Relaxed structures from a DFT study of IrCl(CO)3 adsorbed on Al/Ir-terminated IrAl(110) precovered with 2.0 CH3CH(CH2)CH3 per nm²

They can include metastable forms and reference structures, such as a clean host or a free molecule. Learned potentials proposed many of the starting structures, and made any amorphous part.

A slab (Al32C11ClH18Ir33O3), relaxed in rev-vdW-DF2 with the first 32 atoms held:
98
Lattice="10.4141 0 0 -3.4714 9.8185 0 0 0 25" pbc="T T F"
Ir 0.868 1.227 6
Al 3.471 1.227 6
Ir 6.075 1.227 6
Al 8.678 1.227 6
Al 0 3.682 6
Ir 2.603 3.682 6
Al 5.207 3.682 6
Ir 7.81 3.682 6
Ir -0.868 6.136 6
Al 1.736 6.136 6
Ir 4.339 6.136 6
Al 6.943 6.136 6
Al -1.736 8.591 6
Ir 0.868 8.591 6
Al 3.471 8.591 6
Ir 6.075 8.591 6
Al 0 0 8.126
Ir 2.603 0 8.126
Al 5.207 0 8.126
Ir 7.81 0 8.126
Ir -0.868 2.455 8.126
Al 1.736 2.455 8.126
Ir 4.339 2.455 8.126
Al 6.943 2.455 8.126
Al -1.736 4.909 8.126
Ir 0.868 4.909 8.126
Al 3.471 4.909 8.126
Ir 6.075 4.909 8.126
Ir -2.603 7.364 8.126
Al 0 7.364 8.126
Ir 2.603 7.364 8.126
Al 5.207 7.364 8.126
Ir 0.862 1.24 10.206
Ir 6.093 1.21 10.203
Ir 2.608 3.677 10.206
Ir 7.782 3.707 10.241
Al 1.731 6.144 10.235
Ir 4.37 6.102 10.221
Ir 0.857 8.591 10.209
Ir 6.091 8.583 10.221
Al 3.474 1.228 10.255
Al 8.679 1.232 10.273
Al -0.002 3.701 10.274
Al 5.192 3.652 10.3
Al 6.938 6.138 10.304
Ir -0.906 6.167 10.258
Al -1.738 8.603 10.261
Al 3.485 8.595 10.273
Ir 2.628 7.361 12.235
Ir 2.59 0.009 12.263
Ir -0.86 2.456 12.301
Ir 0.982 4.929 12.283
Ir 7.813 0.045 12.405
Al 10.393 0.024 12.416
Ir 4.258 2.363 12.368
Al 6.908 2.433 12.404
Al -1.689 4.874 12.425
Al 5.167 7.409 12.4
Al 1.764 9.816 12.436
Al 1.73 2.5 12.46
Al 3.474 4.846 12.465
Ir 5.998 4.878 12.459
Al -0.006 7.424 12.503
Ir -2.626 7.455 12.452
H 9.471 2.405 14.307
C 4.601 1.573 14.399
Cl 0.623 6.181 14.441
H 2.731 0.458 14.516
H 5.361 0.756 14.472
C 5.724 4.942 14.482
C -2.571 7.694 14.488
Ir 7.568 5.703 14.552
C 4.471 9.705 14.599
H 5.084 2.399 14.946
H 5.295 9.03 14.888
H 3.551 9.175 14.886
H 2.123 2.868 14.984
C 3.383 1.072 15.202
H 7.265 1.863 15.211
C 9.406 1.86 15.309
O 4.859 4.783 15.288
O -2.542 8.569 15.297
H -0.165 1.157 15.368
C 8.075 1.149 15.461
C 2.55 2.215 15.768
H 0.926 9.093 15.926
H -0.863 2.663 16.047
C 3.838 0.137 16.326
C 8.155 5.205 16.252
H 1.722 1.835 16.382
H 3.179 2.864 16.398
C 7.903 0.75 16.94
H -0.495 9.567 16.888
H 4.495 0.676 17.028
H 6.945 0.235 17.099
H 8.71 0.066 17.25
O 8.568 4.847 17.276
H 7.934 1.635 17.593

A slab (Al32C11ClH18Ir33O3), relaxed in rev-vdW-DF2 with the first 32 atoms held:
98
Lattice="10.4141 0 0 -3.4714 9.8185 0 0 0 25" pbc="T T F"
Ir 0.868 1.227 6
Al 3.471 1.227 6
Ir 6.075 1.227 6
Al 8.678 1.227 6
Al 0 3.682 6
Ir 2.603 3.682 6
Al 5.207 3.682 6
Ir 7.81 3.682 6
Ir -0.868 6.136 6
Al 1.736 6.136 6
Ir 4.339 6.136 6
Al 6.943 6.136 6
Al -1.736 8.591 6
Ir 0.868 8.591 6
Al 3.471 8.591 6
Ir 6.075 8.591 6
Al 0 0 8.126
Ir 2.603 0 8.126
Al 5.207 0 8.126
Ir 7.81 0 8.126
Ir -0.868 2.455 8.126
Al 1.736 2.455 8.126
Ir 4.339 2.455 8.126
Al 6.943 2.455 8.126
Al -1.736 4.909 8.126
Ir 0.868 4.909 8.126
Al 3.471 4.909 8.126
Ir 6.075 4.909 8.126
Ir -2.603 7.364 8.126
Al 0 7.364 8.126
Ir 2.603 7.364 8.126
Al 5.207 7.364 8.126
Ir 0.864 1.237 10.204
Ir 6.081 1.222 10.209
Ir 2.606 3.675 10.201
Ir 7.785 3.702 10.244
Al 1.731 6.141 10.234
Ir 4.373 6.102 10.213
Ir 0.858 8.59 10.212
Ir 6.096 8.581 10.217
Al 3.476 1.225 10.265
Al 8.674 1.232 10.278
Al -0.003 3.699 10.276
Al 5.2 3.655 10.305
Al 6.945 6.136 10.302
Ir -0.9 6.165 10.26
Al -1.732 8.603 10.264
Al 3.484 8.601 10.271
Ir 2.639 7.35 12.227
Ir 2.601 0.01 12.273
Ir -0.855 2.444 12.305
Ir 1.005 4.905 12.284
Ir 7.821 0.033 12.41
Al 10.402 0.016 12.414
Ir 4.326 2.357 12.404
Al 1.751 2.485 12.429
Al -1.68 4.861 12.413
Al 3.496 4.858 12.432
Al 5.181 7.41 12.382
Al 1.777 9.804 12.446
Al 6.912 2.42 12.453
Ir 6.026 4.893 12.451
Al 0.008 7.412 12.497
Ir -2.611 7.452 12.452
H 9.399 2.401 14.316
C 5.703 5.156 14.443
Cl 0.596 6.148 14.434
H 2.708 0.571 14.522
C -2.506 7.675 14.488
C 4.014 2.334 14.575
Ir 7.622 5.691 14.564
C 4.606 9.6 14.585
H 3.4 3.208 14.838
H 5.488 8.981 14.824
H 1.652 9.59 14.844
H 3.738 8.992 14.877
H 5.001 2.533 15.023
C 3.404 1.087 15.245
O 4.813 5.205 15.237
H -0.11 1.214 15.35
H 7.259 1.66 15.305
C 9.404 1.845 15.312
O -2.43 8.543 15.303
C 8.144 1.018 15.49
C 4.45 0.067 15.673
H -0.915 2.648 16.059
H 0.515 8.962 16.05
H 1.789 2.23 16.178
C 8.118 5.164 16.287
H 5.088 0.489 16.466
C 2.57 1.507 16.459
H 2.09 0.64 16.937
C 8.096 0.546 16.958
H 3.742 9.737 17.145
H 3.219 1.998 17.203
H 5.519 9.767 17.195
O 8.469 4.787 17.327
H 8.065 1.404 17.647

A slab (Al32C11ClH18Ir33O3), relaxed in rev-vdW-DF2 with the first 32 atoms held:
98
Lattice="10.4141 0 0 -3.4714 9.8185 0 0 0 25" pbc="T T F"
Ir 0.868 1.227 6
Al 3.471 1.227 6
Ir 6.075 1.227 6
Al 8.678 1.227 6
Al 0 3.682 6
Ir 2.603 3.682 6
Al 5.207 3.682 6
Ir 7.81 3.682 6
Ir -0.868 6.136 6
Al 1.736 6.136 6
Ir 4.339 6.136 6
Al 6.943 6.136 6
Al -1.736 8.591 6
Ir 0.868 8.591 6
Al 3.471 8.591 6
Ir 6.075 8.591 6
Al 0 0 8.126
Ir 2.603 0 8.126
Al 5.207 0 8.126
Ir 7.81 0 8.126
Ir -0.868 2.455 8.126
Al 1.736 2.455 8.126
Ir 4.339 2.455 8.126
Al 6.943 2.455 8.126
Al -1.736 4.909 8.126
Ir 0.868 4.909 8.126
Al 3.471 4.909 8.126
Ir 6.075 4.909 8.126
Ir -2.603 7.364 8.126
Al 0 7.364 8.126
Ir 2.603 7.364 8.126
Al 5.207 7.364 8.126
Ir 0.867 1.22 10.209
Ir 6.039 1.248 10.25
Ir 2.61 3.673 10.219
Ir 7.788 3.701 10.238
Ir -0.865 6.131 10.216
Ir 4.383 6.112 10.212
Ir 0.867 8.598 10.205
Al 3.464 8.592 10.236
Ir 6.075 8.598 10.201
Al 3.466 1.224 10.266
Al 8.668 1.222 10.27
Al -0.004 3.679 10.28
Al 5.208 3.681 10.297
Al 1.731 6.122 10.272
Al 6.969 6.157 10.311
Al -1.734 8.584 10.265
Ir 2.618 7.341 12.231
Ir -0.84 2.425 12.298
Ir 4.411 9.689 12.276
Ir -0.848 9.811 12.279
Al 1.732 2.447 12.429
Ir 4.285 2.442 12.443
Al 7.018 2.411 12.379
Ir 0.857 4.866 12.428
Al 3.424 4.924 12.386
Al 0.046 7.327 12.432
Al 5.248 7.337 12.406
Ir -2.493 7.413 12.377
Al -1.709 4.945 12.463
Ir 6.086 4.938 12.454
Al 1.73 9.797 12.503
Al 6.948 9.774 12.483
H -0.798 2.51 14.338
C 7.397 8.152 14.403
Cl 6.627 0.049 14.454
C 4.02 2.482 14.463
C 5.72 5.094 14.45
H 7.034 9.209 14.544
H -0.658 9.507 14.454
Ir 5.92 3.132 14.592
C 0.866 4.921 14.627
H 6.522 7.57 14.721
H 0.99 5.982 14.889
H 1.791 4.426 14.965
H -1.253 4.804 15.123
H -1.294 7.092 15.175
O 3.16 2.362 15.282
O 5.374 5.907 15.259
C -0.432 2.835 15.365
C -1.887 7.984 15.443
H 0.53 2.33 15.543
C -0.293 4.346 15.451
C -0.982 9.201 15.491
H 1.968 0.251 15.918
H 9.228 2.438 16.061
H -0.057 9.031 16.064
C 6.458 2.912 16.373
C -2.502 7.741 16.832
C -0.08 4.735 16.927
H 7.319 6.816 16.85
H 0.016 5.825 17.037
H 7.247 8.576 17.107
H 0.843 4.274 17.314
O 6.842 2.765 17.458
H -0.922 4.398 17.551
H -1.717 7.669 17.6

A slab (Al32C11ClH18Ir33O3), relaxed in rev-vdW-DF2 with the first 32 atoms held:
98
Lattice="10.4141 0 0 -3.4714 9.8185 0 0 0 25" pbc="T T F"
Ir 0.868 1.227 6
Al 3.471 1.227 6
Ir 6.075 1.227 6
Al 8.678 1.227 6
Al 0 3.682 6
Ir 2.603 3.682 6
Al 5.207 3.682 6
Ir 7.81 3.682 6
Ir -0.868 6.136 6
Al 1.736 6.136 6
Ir 4.339 6.136 6
Al 6.943 6.136 6
Al -1.736 8.591 6
Ir 0.868 8.591 6
Al 3.471 8.591 6
Ir 6.075 8.591 6
Al 0 0 8.126
Ir 2.603 0 8.126
Al 5.207 0 8.126
Ir 7.81 0 8.126
Ir -0.868 2.455 8.126
Al 1.736 2.455 8.126
Ir 4.339 2.455 8.126
Al 6.943 2.455 8.126
Al -1.736 4.909 8.126
Ir 0.868 4.909 8.126
Al 3.471 4.909 8.126
Ir 6.075 4.909 8.126
Ir -2.603 7.364 8.126
Al 0 7.364 8.126
Ir 2.603 7.364 8.126
Al 5.207 7.364 8.126
Ir 0.876 1.232 10.209
Al 3.48 1.23 10.245
Ir 6.111 1.2 10.2
Ir 2.583 3.686 10.198
Al 5.207 3.664 10.242
Ir 7.787 3.706 10.237
Al 1.723 6.145 10.235
Ir 4.374 6.101 10.212
Ir 0.838 8.598 10.218
Ir 6.091 8.579 10.225
Al 8.684 1.227 10.276
Al -0.006 3.693 10.277
Al 6.95 6.142 10.305
Ir -0.9 6.167 10.27
Al -1.726 8.614 10.316
Al 3.481 8.589 10.277
Ir 4.375 2.445 12.225
Ir 2.635 7.333 12.229
Ir -0.85 2.423 12.295
Ir 0.999 4.897 12.294
Al 0.008 0.008 12.387
Ir 7.82 0.009 12.431
Ir 2.709 0.098 12.364
Al 6.944 2.41 12.434
Al -1.657 4.854 12.411
Al 3.493 4.875 12.44
Ir 6.006 4.865 12.438
Al 5.17 7.381 12.407
Al 1.781 9.801 12.441
Al 1.751 2.467 12.48
Ir -2.626 7.434 12.476
Al -0.014 7.47 12.519
C 2.271 1.014 14.332
H 9.377 2.316 14.348
H 1.602 1.925 14.38
Cl 0.693 6.235 14.416
C 5.777 4.717 14.473
Ir 7.582 5.57 14.539
C 7.708 7.573 14.506
C 4.441 9.634 14.618
H 4.176 1.986 14.714
H 1.623 0.273 14.824
H 5.299 8.999 14.896
H 3.545 9.055 14.886
H 1.139 9.343 14.984
C 3.44 1.362 15.274
H 7.113 1.73 15.267
O 4.947 4.428 15.276
C 9.264 1.851 15.38
O -2.809 8.375 15.385
C 7.971 1.066 15.504
H -0.281 1.198 15.543
C 4.146 0.114 15.792
H 9.32 2.696 16.079
H 2.444 3.131 16.092
C 8.266 5.189 16.235
H -0.044 9.266 16.3
C 2.915 2.2 16.445
H 4.931 0.385 16.512
C 7.842 0.625 16.977
H 2.166 1.629 17.019
H 6.944 0.011 17.134
H 3.731 2.479 17.127
H 8.716 0.021 17.27
O -1.683 4.932 17.266
H 7.788 1.497 17.646

A slab (Al32C11ClH18Ir33O3), relaxed in rev-vdW-DF2 with the first 32 atoms held:
98
Lattice="10.4141 0 0 -3.4714 9.8185 0 0 0 25" pbc="T T F"
Ir 0.868 1.227 6
Al 3.471 1.227 6
Ir 6.075 1.227 6
Al 8.678 1.227 6
Al 0 3.682 6
Ir 2.603 3.682 6
Al 5.207 3.682 6
Ir 7.81 3.682 6
Ir -0.868 6.136 6
Al 1.736 6.136 6
Ir 4.339 6.136 6
Al 6.943 6.136 6
Al -1.736 8.591 6
Ir 0.868 8.591 6
Al 3.471 8.591 6
Ir 6.075 8.591 6
Al 0 0 8.126
Ir 2.603 0 8.126
Al 5.207 0 8.126
Ir 7.81 0 8.126
Ir -0.868 2.455 8.126
Al 1.736 2.455 8.126
Ir 4.339 2.455 8.126
Al 6.943 2.455 8.126
Al -1.736 4.909 8.126
Ir 0.868 4.909 8.126
Al 3.471 4.909 8.126
Ir 6.075 4.909 8.126
Ir -2.603 7.364 8.126
Al 0 7.364 8.126
Ir 2.603 7.364 8.126
Al 5.207 7.364 8.126
Ir 0.863 1.24 10.206
Ir 6.094 1.21 10.203
Ir 2.608 3.677 10.206
Ir 7.782 3.707 10.241
Al 1.732 6.144 10.235
Ir 4.37 6.102 10.222
Ir 0.858 8.591 10.209
Ir 6.091 8.582 10.221
Al 3.474 1.227 10.255
Al 8.68 1.232 10.273
Al -0.002 3.702 10.273
Al 5.193 3.652 10.3
Al 6.938 6.138 10.304
Ir -0.906 6.167 10.258
Al -1.738 8.602 10.261
Al 3.486 8.595 10.273
Ir 2.629 7.361 12.235
Ir 2.59 0.009 12.263
Ir -0.859 2.456 12.3
Ir 0.983 4.929 12.283
Ir 7.815 0.046 12.405
Al 10.394 0.024 12.416
Ir 4.258 2.363 12.367
Al 6.909 2.433 12.402
Al -1.689 4.874 12.425
Al 5.168 7.409 12.401
Al 1.766 9.816 12.436
Al 1.73 2.499 12.46
Al 3.474 4.846 12.465
Ir 5.998 4.878 12.458
Al -0.005 7.424 12.503
Ir -2.626 7.454 12.452
H 9.471 2.416 14.303
C 4.609 1.564 14.394
Cl 0.621 6.178 14.441
H 2.739 0.445 14.508
H 5.374 0.752 14.465
C 5.725 4.936 14.482
C -2.57 7.692 14.488
Ir 7.567 5.702 14.552
C 4.478 9.709 14.599
H 5.087 2.391 14.943
H 5.302 9.033 14.888
H 3.558 9.178 14.888
H 2.137 2.853 15
C 3.395 1.054 15.197
H 7.272 1.865 15.214
C 9.412 1.867 15.303
O 4.861 4.773 15.289
O -2.539 8.568 15.297
H -0.156 1.165 15.356
C 8.084 1.153 15.461
C 2.562 2.19 15.777
H 0.944 9.069 15.899
H -0.854 2.668 16.042
C 3.855 0.107 16.309
C 8.154 5.203 16.251
H 1.735 1.803 16.387
H 3.193 2.831 16.415
C 7.92 0.753 16.941
H -0.475 9.53 16.871
H 4.513 0.641 17.015
H 6.965 0.235 17.104
H 8.731 0.072 17.246
O 8.566 4.845 17.275
H 7.951 1.639 17.593

A slab (Al32C11ClH18Ir33O3), relaxed in rev-vdW-DF2 with the first 32 atoms held:
98
Lattice="10.4141 0 0 -3.4714 9.8185 0 0 0 25" pbc="T T F"
Ir 0.868 1.227 6
Al 3.471 1.227 6
Ir 6.075 1.227 6
Al 8.678 1.227 6
Al 0 3.682 6
Ir 2.603 3.682 6
Al 5.207 3.682 6
Ir 7.81 3.682 6
Ir -0.868 6.136 6
Al 1.736 6.136 6
Ir 4.339 6.136 6
Al 6.943 6.136 6
Al -1.736 8.591 6
Ir 0.868 8.591 6
Al 3.471 8.591 6
Ir 6.075 8.591 6
Al 0 0 8.126
Ir 2.603 0 8.126
Al 5.207 0 8.126
Ir 7.81 0 8.126
Ir -0.868 2.455 8.126
Al 1.736 2.455 8.126
Ir 4.339 2.455 8.126
Al 6.943 2.455 8.126
Al -1.736 4.909 8.126
Ir 0.868 4.909 8.126
Al 3.471 4.909 8.126
Ir 6.075 4.909 8.126
Ir -2.603 7.364 8.126
Al 0 7.364 8.126
Ir 2.603 7.364 8.126
Al 5.207 7.364 8.126
Ir 0.881 1.215 10.203
Ir 6.043 1.249 10.248
Ir 2.608 3.667 10.218
Ir 7.781 3.709 10.223
Ir -0.87 6.129 10.213
Ir 4.372 6.117 10.218
Ir 0.874 8.592 10.21
Al 3.47 8.598 10.245
Ir 6.077 8.599 10.202
Al 3.469 1.224 10.272
Al 8.679 1.228 10.264
Al -0.005 3.677 10.281
Al 5.206 3.681 10.299
Al 1.73 6.122 10.269
Al 6.965 6.158 10.314
Al -1.733 8.585 10.271
Ir -0.841 2.429 12.272
Ir 2.62 7.344 12.256
Ir 4.428 9.707 12.278
Ir -0.835 9.805 12.287
Al 7.04 2.43 12.366
Ir 0.87 4.887 12.416
Al 3.419 4.898 12.385
Al 0.029 7.319 12.424
Ir -2.499 7.409 12.381
Al 5.258 7.352 12.402
Al 1.717 2.439 12.45
Ir 4.284 2.444 12.452
Al -1.716 4.918 12.472
Ir 6.07 4.941 12.451
Al -3.452 9.798 12.511
Al 1.752 9.81 12.487
H 2.533 7.168 14.3
C 7.395 8.124 14.412
Cl 6.708 0.269 14.457
C 4.069 2.464 14.479
C 5.704 5.058 14.454
H -0.673 9.539 14.474
Ir 5.981 3.114 14.597
C 0.81 4.831 14.613
H 6.993 9.165 14.557
H 6.542 7.508 14.727
H 0.643 3.777 14.881
H -0.096 5.363 14.956
H 2.925 4.852 15.074
H -1.243 7.135 15.163
O 3.227 2.303 15.307
O 5.366 5.883 15.258
C 2.224 6.852 15.348
C 2.003 5.353 15.422
C -1.88 7.992 15.445
C -1.042 9.253 15.502
H 1.313 7.422 15.592
H 1.839 0.289 15.865
H 3.049 7.186 15.992
H -0.146 9.156 16.134
C 6.534 2.972 16.389
H 7.378 6.748 16.828
C -2.471 7.691 16.832
C 1.81 4.953 16.897
H 1.701 3.864 16.993
H 7.256 8.496 17.142
H 0.906 5.43 17.312
O 6.927 2.882 17.474
H 2.673 5.268 17.503
H -1.674 7.618 17.588

A slab (Al32C11ClH18Ir33O3), relaxed in rev-vdW-DF2 with the first 32 atoms held:
98
Lattice="10.4141 0 0 -3.4714 9.8185 0 0 0 32.5" pbc="T T F"
Ir 0.868 1.227 6
Al 3.471 1.227 6
Ir 6.075 1.227 6
Al 8.678 1.227 6
Al 0 3.682 6
Ir 2.603 3.682 6
Al 5.207 3.682 6
Ir 7.81 3.682 6
Ir -0.868 6.136 6
Al 1.736 6.136 6
Ir 4.339 6.136 6
Al 6.943 6.136 6
Al -1.736 8.591 6
Ir 0.868 8.591 6
Al 3.471 8.591 6
Ir 6.075 8.591 6
Al 0 0 8.126
Ir 2.603 0 8.126
Al 5.207 0 8.126
Ir 7.81 0 8.126
Ir -0.868 2.455 8.126
Al 1.736 2.455 8.126
Ir 4.339 2.455 8.126
Al 6.943 2.455 8.126
Al -1.736 4.909 8.126
Ir 0.868 4.909 8.126
Al 3.471 4.909 8.126
Ir 6.075 4.909 8.126
Ir -2.603 7.364 8.126
Al 0 7.364 8.126
Ir 2.603 7.364 8.126
Al 5.207 7.364 8.126
Ir 0.895 1.208 10.199
Ir 6.067 1.232 10.207
Ir 2.611 3.677 10.207
Ir 7.783 3.701 10.2
Ir -0.875 6.142 10.207
Ir 4.368 6.117 10.201
Ir 0.838 8.612 10.202
Ir 6.082 8.586 10.206
Al 3.469 1.224 10.304
Al 8.681 1.232 10.271
Al -0.002 3.68 10.266
Al 5.207 3.683 10.294
Al 1.739 6.143 10.273
Al 6.941 6.134 10.304
Al -1.735 8.591 10.294
Al 3.467 8.586 10.266
Ir -0.861 2.464 12.261
Ir 4.341 2.462 12.302
Ir 0.867 4.908 12.281
Ir -2.597 7.368 12.302
Ir 2.607 7.369 12.266
Ir 4.335 9.813 12.278
Ir 6.07 4.898 12.426
Ir -0.877 9.81 12.428
Al 10.398 0.034 12.461
Al 1.713 2.457 12.469
Al 6.98 2.452 12.463
Al -1.727 4.889 12.472
Al 3.459 4.94 12.476
Al 0.032 7.362 12.478
Al 5.184 7.361 12.472
Al 1.741 9.796 12.473
H 4.559 2.583 14.432
H -2.555 7.625 14.446
C 2.567 0.111 14.619
C 6.166 4.928 14.618
H 2.822 1.152 14.862
H 7.062 5.514 14.865
H 0.425 0.221 14.974
H 6.983 2.95 14.997
H 5.312 5.526 14.986
H -0.06 9.324 14.997
C 6.212 3.626 15.428
C -2.155 9.546 15.422
C 4.888 2.882 15.47
C -2.411 8.05 15.481
H 4.082 3.514 15.88
H -1.556 7.51 15.922
H 7.093 7.802 16.049
H 4.949 1.952 16.054
H 1.553 1.38 16.834
C 1.444 0.285 16.851
C 6.665 3.946 16.863
H 7.657 4.421 16.868
H 5.956 4.636 17.348
H -1.141 9.68 17.353
H 0.559 0.037 17.457
H 6.725 3.033 17.476
Cl -1.08 4.348 19.493
O 1.683 1.846 20.086
C 1.455 2.961 20.189
Ir 1.003 4.823 20.43
C 0.344 6.594 20.819
C 2.686 5.219 21.112
O -0.082 7.62 21.086
O 3.738 5.473 21.515

A slab (Al32C11ClH18Ir33O3), relaxed in rev-vdW-DF2 with the first 32 atoms held:
98
Lattice="10.4141 0 0 -3.4714 9.8185 0 0 0 32.5" pbc="T T F"
Ir 0.868 1.227 6
Al 3.471 1.227 6
Ir 6.075 1.227 6
Al 8.678 1.227 6
Al 0 3.682 6
Ir 2.603 3.682 6
Al 5.207 3.682 6
Ir 7.81 3.682 6
Ir -0.868 6.136 6
Al 1.736 6.136 6
Ir 4.339 6.136 6
Al 6.943 6.136 6
Al -1.736 8.591 6
Ir 0.868 8.591 6
Al 3.471 8.591 6
Ir 6.075 8.591 6
Al 0 0 8.126
Ir 2.603 0 8.126
Al 5.207 0 8.126
Ir 7.81 0 8.126
Ir -0.868 2.455 8.126
Al 1.736 2.455 8.126
Ir 4.339 2.455 8.126
Al 6.943 2.455 8.126
Al -1.736 4.909 8.126
Ir 0.868 4.909 8.126
Al 3.471 4.909 8.126
Ir 6.075 4.909 8.126
Ir -2.603 7.364 8.126
Al 0 7.364 8.126
Ir 2.603 7.364 8.126
Al 5.207 7.364 8.126
Ir 0.895 1.208 10.2
Ir 6.067 1.232 10.207
Ir 2.611 3.676 10.207
Ir 7.784 3.701 10.2
Ir -0.876 6.142 10.208
Ir 4.369 6.116 10.201
Ir 0.839 8.612 10.201
Ir 6.083 8.585 10.207
Al 3.47 1.224 10.305
Al 8.681 1.231 10.271
Al -0.001 3.68 10.265
Al 5.207 3.683 10.294
Al 1.74 6.142 10.272
Al 6.941 6.133 10.305
Al -1.734 8.591 10.295
Al 3.468 8.586 10.266
Ir -0.86 2.464 12.261
Ir 4.341 2.461 12.303
Ir 0.867 4.907 12.28
Ir -2.596 7.367 12.305
Ir 2.608 7.369 12.265
Ir 4.336 9.812 12.278
Ir 6.07 4.897 12.428
Ir -0.877 9.809 12.428
Al 10.399 0.035 12.463
Al 1.714 2.456 12.471
Al 6.981 2.451 12.463
Al -1.726 4.888 12.471
Al 3.46 4.94 12.477
Al 0.034 7.362 12.477
Al 5.184 7.361 12.472
Al 1.741 9.796 12.473
H 4.568 2.585 14.432
H -2.557 7.611 14.418
C 2.573 0.093 14.62
C 6.173 4.922 14.621
H 2.824 1.134 14.869
H 7.068 5.51 14.866
H 0.433 0.202 14.983
H 6.998 2.948 14.997
H 5.318 5.518 14.991
H -0.052 9.307 14.993
C 6.224 3.62 15.43
C -2.147 9.518 15.421
C 4.903 2.871 15.472
C -2.406 8.022 15.461
H 4.098 3.494 15.896
H -1.552 7.473 15.892
H 4.97 1.933 16.043
H 7.099 7.769 16.027
C 1.461 0.229 16.86
H 1.578 1.323 16.865
C 6.677 3.94 16.867
H 7.667 4.42 16.872
H 5.967 4.629 17.352
H -1.129 9.605 17.353
H 6.735 3.025 17.477
H -2.894 9.79 17.464
Cl -2.22 6.989 19.599
O 6.801 3.911 21.234
C 7.452 4.819 21.473
Ir -1.818 6.338 21.808
C -0.561 7.798 21.928
O 0.207 8.644 21.959
C -1.53 5.84 23.574
O -1.361 5.538 24.676
